First-principles data

We ran PBEsol on Br_S (site 3 of 3) in monoclinic Mg2Pb2S3Se in Pm (1 in 12) and found that its substitution energy E_sub is 0.73 eV. We ran LDA on O_S in tetragonal Ag2HgGeS4 in I-42m (1 in 16) (remark: doubtful: it includes the strain energy of another functional's geometry) and found that its substitution energy E_sub is -0.80 eV. When Se_S in monoclinic KNa2PO3S in Cm (1 in 4) is calculated with r2SCAN+D3(BJ)-ATM, the substitution energy E_sub is 0.55 eV. We ran SevenNet-0 (machine-learned potential) on S_Se (site 1 of 2) in orthorhombic cadmium selenide (CdSe) in Pmmn (1 in 12) and found that its substitution energy E_sub is -0.03 eV. When F_O (site 1 of 2) in rhombohedral CaNi4O8 in R-3m (1 in 16) is calculated with r2SCAN+rVV10 (remark: doubtful: it includes the strain energy of another functional's geometry), the substitution energy E_sub is -1.45 eV. We ran mBEEF on Se_O (site 2 of 3) in monoclinic RbSO2H in C2/m (1 in 16) (remark: doubtful: it includes the strain energy of another functional's geometry) and found that its substitution energy E_sub is 3.83 eV. When Au_Fe in tetragonal WFeCo2 in P4/mmm (1 in 8) is calculated with SevenNet-0 (machine-learned potential), the substitution energy E_sub is 2.09 eV. When N_O (4-fold site) in rhombohedral Y6UO12 in R-3 (1 in 24) is calculated with HSE06 (remark: doubtful: it includes the strain energy of another functional's geometry), the substitution energy E_sub is 5.84 eV. We ran SOGGA11 on Bi_Sn (next to 4 S and 2 Se) in monoclinic Hf2Sn2S7Se in Pm (1 in 4) (remark: doubtful: it includes the strain energy of another functional's geometry) and found that its substitution energy E_sub is 1.11 eV. We ran HSE06 on Zr_Sc in tetragonal Sc2PdAu in P4/mmm (1 in 16) and found that its substitution energy E_sub is 0.78 eV. We ran r2SCAN+SOC on Pb_Bi in orthorhombic IrBiS in Pca2_1 (1 in 8) (remark: doubtful: it includes the strain energy of another functional's geometry) and found that its substitution energy E_sub is 0.44 eV. We ran PBEsol on Pt substituting for Cu (site 1 of 3) in Ca4Cu3Al in Pmm2 (1 in 12) and found that its substitution energy E_sub is -1.80 eV. When Sb_Te in orthorhombic W3MoSe6Te2 in Pmm2 (1 in 4) is calculated with rev-vdW-DF2 (remark: doubtful: the cell isn't fully relaxed), the substitution energy E_sub is 1.23 eV. We ran PBEsol on Ge substituting for Si in Nb5Cu4Si4 in I4/m (1 in 12) (remark: doubtful: the cell isn't fully relaxed) and found that its substitution energy E_sub is 0.53 eV. When Sc_Y in rhombohedral Y2Co3Ge in R-3m (1 in 8) is calculated with r2SCAN, the substitution energy E_sub is -0.40 eV. We ran HSE06 on Te substituting for I in NaICl2 in R-3m (1 in 7) and found that its substitution energy E_sub is 0.85 eV.